We ran rev-vdW-DF2 on an ordered monolayer of the amine C8H19N (R-NH2 → RNH2*, R = octyl) on bare w-ZnO(10-10) (remark: not checked against measurements; a small difference, which magnifies errors) and found that its differential reaction energy per molecule from 2.98 to 3.98 molecules/nm² (negative = favorable) is -1.6 eV and its differential reaction energy per molecule from 3.98 to 4.47 molecules/nm² (negative = favorable) is -1.2 eV.
When Sb_In in ZB InP (net spin 1 μB at charge +1 and 0 μB at charge 0) is calculated with HSE (remark: such values missed their lab check), the ΔE_rel at q = +1, initial geometry q = 0 is 0.19 eV, the HR factor, q = +1, starting at the q = 0 geometry is 8.7, the effective phonon frequency ħΩ for charge state +1 in the +1/0 configuration coordinate diagram is 20 meV, the ΔE_rel at q = 0, initial geometry q = +1 is 0.19 eV, the HR factor, q = 0, starting at the q = +1 geometry is 8.6 and the effective phonon frequency ħΩ for charge state 0 in the +1/0 configuration coordinate diagram is 20 meV.
We ran G0W0@ωB97X-D3(BJ)//ωB97X-D3(BJ) on gaseous Mo(PF3)5 (name: pentakis(trifluorophosphine)molybdenum) (remark: not checked against measurements) and found that its binding energy of occupied level 19, counted from the highest, with levels of like energy grouped is 22.8 eV, its binding energy of occupied level 20, counted from the highest, with levels of like energy grouped is 38.4 eV and its binding energy of occupied level 21, counted from the highest, with levels of like energy grouped is 39.9 eV.
We ran HSE on the Ba_Hf-Ba_Hf complex in m-HfO2 (charge -1, spin 1/2, about C1 symmetry, nucleus: Ba with 9 O at 2.35 to 3.32 Å, part of the defect, 2.57 Å from the atom with the most spin) (remark: this charge is never the stable one; the isotropic part lacks core polarization) and found that its isotropic ¹³⁷Ba hyperfine coupling a is -9.66 MHz and its anisotropic ¹³⁷Ba hyperfine parameter b (A∥ = a + 2b) is 0.18 MHz.
We ran r2SCAN+rVV10 on Ta(NtBu)(NEt2)3 adsorbed on Si0.5Ge0.5(100)-(2×1), with one Cl on each dimer atom (coverage 0.41 per nm², intact) (remark: the gap nearly closes, so it's sensitive to the cell and method; one random arrangement of the alloy) and found that its Bader charge on the adsorbate (net, positive for electron loss) is 0.03 e and its shift in the local vacuum level above the surface upon adsorption is -0.14 eV.
We ran r2SCAN on HSE06 geometries on the complex formed by vanadium on the Si site and P on the C site in 4H-SiC in P6_3mc, hexagonal (4H polytype, charge 0, spin 1, on the quasi-cubic site of C and the quasi-cubic site of Si, about C3v symmetry, nucleus: C with 3 Si at 1.84 Å and 1 V at 1.99 Å, 1.99 Å from the atom with the most spin, mean of 3 alike) and found that its site spin magnetisation (Voronoi-cell integration) is 0.007 electrons.
When an O atom (bonded to 2 In, 1 Ga and 1 Zn; 4.00 Å from the defect) at interstitial H (charge -1; as H on metal; nearest metals In at 1.9 Å, In at 2.0 Å, Zn at 2.7 Å, Ga at 2.9 Å and In at 3.4 Å) in amorphous In-Ga-Zn oxide (In:Ga:Zn = 3:1:1) is calculated with r²SCAN (remark: not checked against measurements; a learned potential made the glass; usually not the lowest form at this charge; without the cell's charged background, about 0.2 eV higher per unit of positive charge; with the core hole its sign may differ), the initial-state O 1s core-level binding energy shift relative to the O average in the defect-free film is 0.30 eV and the initial-state O 1s core-level binding energy shift relative to the same atom in the defect-free structure is -0.08 eV.
When the reaction BH3* → BH2* + H* on Rh(211) precovered with 5.6 Cl per nm² (1.07 nm² cell) is calculated with harmonic transition-state theory on rev-vdW-DF2 (remark: this method missed its lab check on clean surfaces' barriers), the log10 of the rate constant of the forward reaction in s⁻¹ at 200 °C is 11.8, the log10 of the rate constant of the forward reaction in s⁻¹ at 300 °C is 12.1, the log10 of the rate constant of the forward reaction in s⁻¹ at 400 °C is 12.3 and the log₁₀(k_−1/s⁻¹), reverse step, per site with θ = 1 for each reacting adsorbate, T = 300 °C is 8.2.
We ran r²SCAN on an O atom (bonded to 1 In and 3 Zn; 1.94 Å from the defect) at interstitial H (charge -1; as a hydroxyl; nearest metals Zn at 2.4 Å, Zn at 2.5 Å, Zn at 2.7 Å, Zn at 2.8 Å and In at 2.8 Å) in amorphous indium zinc oxide with an atomic In:Zn ratio of 1:5 (remark: not checked against measurements; a learned potential made the glass; it may ionize in a larger cell; metals trap two of the electrons, and in HSE06 such forms are almost never as stable as charge +1; includes a lasting rearrangement of the glass; without the cell's charged background, about 0.2 eV higher per unit of positive charge; with the core hole its sign may differ) and found that its initial-state O 1s core-level binding energy shift relative to the O average in the defect-free film is 0.42 eV and its initial-state O 1s core-level binding energy shift relative to the same atom in the defect-free structure is 0.38 eV.
We ran ωB97M-V/C-PCM//B3LYP-D4 on the aqueous cleavage of the Si-N bond of SiCl(OH)2-NHSiH3 (a cluster model of nitride with leftover Cl) by HF with H3PO4 (3 further explicit waters, etchant at 1 mol/L, its parts already together, associative path) (remark: this method missed its lab check; the change with temperature is unreliable; ωB97M-V's Si-N barriers are far below those from measured etch rates) and found that its common logarithm of the transition-state theory (TST) rate per bond per second with 1 molar pre-associated etchant at 80 °C is 3.4 and its common logarithm of the transition-state theory (TST) rate per bond per second with 1 molar pre-associated etchant at 160 °C is 3.3.
When the reaction GaCl3(g) + H* → GaCl2* + HCl(g) (exchange with a surface group; the two bonds swap partners) at a surface Ge atom on (110) face of germanium capped with hydrogen atoms (1.36 nm² cell) is calculated with RPBE//r2SCAN+rVV10 (remark: not checked against measurements), the adsorption energy of the reactant before it reacts (negative values mean binding) is 0.05 eV, the energy of the separated products relative to the separated reactants is 0.38 eV, the energy of reaction from isolated reactants to adsorbed products, before any product desorbs is 0.54 eV and the energy of desorption of the gaseous product is -0.16 eV.
We ran G0W0@ωB97X-D3(BJ)//ωB97X-D3(BJ) on gaseous BrO2 (name: bromine dioxide) (remark: not checked against measurements) and found that its binding energy of occupied level 7, counted from the highest, with levels of like energy grouped is 16.3 eV, its binding energy of occupied level 8, counted from the highest, with levels of like energy grouped is 16.5 eV, its binding energy of occupied level 9, counted from the highest, with levels of like energy grouped is 16.7 eV, its binding energy of occupied level 10, counted from the highest, with levels of like energy grouped is 16.8 eV, its binding energy of occupied level 11, counted from the highest, with levels of like energy grouped is 23.1 eV and its binding energy of occupied level 12, counted from the highest, with levels of like energy grouped is 24.0 eV.